{"compound": "aqueous Ge(OH)₂F-SiH₃ + F⁻ reaction (Ge–Si cleavage, SiGe cluster model)", "system": "1 M etchant, 3 more waters treated explicitly, associative channel", "method": "ωB97M-V/SMD//B3LYP-D4", "remark": "this method missed its lab check; B3LYP-D4 and ωB97M-V disagree, so the saddle may be misplaced; ωB97M-V's barriers for Ge and SiGe are far above those from measured etch rates", "effective activation Gibbs energy at 25 °C (maximum rise above the lowest preceding minimum, reactants included) [kJ mol⁻¹]": 155.6, "log₁₀(k_TST/s⁻¹) per bond (25 °C, [etchant] = 1 M)": -14.5, "base-10 logarithm of the second-order rate constant per bond in L/(mol·s) from the Eyring equation at 25 °C and infinite dilution": -14.5}
{"compound": "reaction in water of the OH⁻ anion with the silicon nitride model compound SiF₃-N(SiH₃)₂ to break the Si–N bond", "system": "3 additional explicit waters, etchant concentration 1 mol/L, associative mechanism, alternative to the lowest-energy path located", "method": "ωB97M-V/C-PCM//B3LYP-D4", "remark": "this method missed its lab check; rough, as a constrained structure stands in for a saddle; ωB97M-V's Si-N barriers are far below those from measured etch rates", "effective activation Gibbs energy at 25 °C (maximum rise above the lowest preceding minimum, reactants included) [kJ mol⁻¹]": 86.0}
{"compound": "aqueous Ge-Si scission with HF₂⁻ as the etching species (GeH₂(SiH₃)-SiH₃ cluster for SiGe)", "system": "3 more waters included explicitly, 1 mol dm⁻³ etchant, proceeds directly with no adduct", "method": "PBE0-D3(BJ)/SMD//B3LYP-D4", "remark": "this method missed its lab check; ωB97M-V's barriers for Ge and SiGe are far above those from measured etch rates", "effective activation Gibbs energy at 25 °C (maximum rise above the lowest preceding minimum, reactants included) [kJ mol⁻¹]": 165.5, "log₁₀(k_TST/s⁻¹) per bond (25 °C, [etchant] = 1 M)": -16.2}
{"compound": "the aqueous cleavage of the B-N bond of B(OH)2-NHSiH3 (a cluster model of SiBN) by water", "system": "3 further explicit waters, in pure water, an alternative to the lowest path found, associative path", "method": "ωB97M-V/C-PCM//B3LYP-D4", "remark": "this method missed its lab check", "effective activation Gibbs energy at 25 °C (maximum rise above the lowest preceding minimum, reactants included) [kJ mol⁻¹]": 92.9}